Simulation summary

With SCAN+rVV10, we obtain for the (001) surface of YNbSi [P4/nmm] (15.4 Å film) (remark: doubtful: it includes the strain energy of another functional's geometry) a surface energy of 1.04 J/m².